Calculations on MoO2I2 on the (321) surface of molybdenum precovered with 10.8 oxygen atoms per nm² (surface cell area 1.11 nm²) with rev-vdW-DF2 (remark: the layer rearranges into a higher form than its reference, and a lower one may exist; it may split as it lands) yield a shortest bond from adsorbate Mo to surface Mo of 2.51 Å, a d_min(I–Mo), adsorbate I to surface Mo of 2.84 Å, a d_min(O–Mo), adsorbate O to surface Mo of 2.00 Å, a longest Mo–I bond in the adsorbed species of 2.96 Å and a longest Mo–O bond in the adsorbed species of 2.25 Å.